1. hydroxylated wurtzite ZnO(10$\bar{1}$0) with 3.0 terminal OH, 3.0 bridging OH and 3.0 H$_2$O per nm², B atom (in BCl2; bonded to 2 Cl, and to 2 O of the surface) of the adsorbed product of the step O-H* + BCl3 → O-BCl2* + HCl, adsorbed at a surface density of 0.75 × 10¹⁴ per cm²: PBEsol ΔSCF on r²SCAN+rVV10 geometries (remark: not checked against measurements; the product may have lower forms) B 1s core-level shift with respect to B bound to 3 Cl atoms in gaseous BCl$_3$ -2.41 eV
2. h-BN (space group P63/mmc), C on N's site next to Mg on B's site, at the measured lattice, charge 0, atom: B with 2 N at 1.42 to 1.47 Å and 1 C at 1.47 Å, 1.5 Å from the defect: r²SCAN ΔSCF (remark: such values missed their lab check, which had only other elements) B 1s binding energy shift with respect to the pristine bulk -1.01 eV, initial-state contribution to the B 1s core-level shift relative to the perfect crystal -0.66 eV, final-state contribution to the B 1s core-level shift relative to the perfect crystal -0.35 eV
3. bare Co(0001), B atom (in BCl2; bonded to 2 Cl, and to 3 Co of the surface) of the adsorbed product of the step BCl3 → BCl2* + Cl*, coverage 1.19 per nm²: RPBE ΔSCF on r²SCAN+rVV10 geometries (remark: not checked against measurements; the product may have lower forms) B 1s BE shift from B with 3 bonded Cl neighbors in BCl$_3$ vapor (WF of the adsorbate-free surface added) -4.60 eV
4. 4H-carborundum (space group P6$_3$mc), B incorporated on the Si sublattice next to vanadium incorporated on the Si sublattice, 4H polytype, charge 0, on the Si site with 4 C at 1.89 to 1.90 Å and the Si site with 4 C at 1.88 to 1.89 Å, atom: B with 4 C at 1.74 to 1.82 Å, part of the defect: r²SCAN ΔSCF (remark: such values missed their lab check, which had only other elements) B 1s XPS chemical shift vs. B on the Si site (q = -1) 0.56 eV, initial-state contribution to the B 1s core-level shift relative to substitutional B on the Si site in charge state -1 0.60 eV, core-hole screening contribution to the B 1s binding-energy shift with respect to substitutional B_Si with charge -1 -0.04 eV
5. clean (110) surface of tungsten, B atom (in B2H5; bonded to 4 H and B) of the adsorbed product of the step B2H6 → H* + B2H5* (B2H6 dissociates at its B-H bond), adsorbed at a surface density of 0.88 × 10¹⁴ per cm²: r²SCAN ΔSCF on r²SCAN+rVV10 geometries (remark: not checked against measurements; the product may have lower forms) work-function-corrected B 1s BE shift (adsorbate-free surface Φ added) relative to B bonded to 4 H and B in gas-phase B$_2$H$_6$ -3.49 eV, B 1s XPS shift, initial-state part (ref. B bonded to 4 H and 1 B in B$_2$H$_6$ gas, Φ of adsorbate-free surface added) 0.07 eV, final-state term of the B 1s CLS (ref. B bound to 4 H and B in B$_2$H$_6$ gas, adsorbate-free surface WF added) -3.56 eV
6. gallium(III) nitride (GaN), B incorporated on the Ga sublattice next to S incorporated on the N sublattice, charge +1, atom: B with 3 N at 1.59 to 1.60 Å and 1 S at 2.08 Å, part of the defect: HSE06 ΔSCF on r²SCAN geometries (remark: such values missed their lab check, which had only other elements) B 1s XPS chemical shift vs. B on the Ga site (q = 0) 0.53 eV